First-principles data

Au2InAlSe4 [I-4, no. 82]
functional: r2SCAN meta-GGA
ΔHf: -0.47 eV/atom

YGe2TaO8 [I-4m2, no. 119]
functional: HSE06 hybrid DFT
remark: doubtful: it includes the strain energy of another functional's geometry
ΔHf: -2.51 eV/atom